Calculated properties

* TiO [Fm-3m]: r2SCAN, from the Fermi surface average Drude plasma frequency 5.64 eV